KAgH₂ in I-42d / HSE06 / E_f -0.09 eV atom⁻¹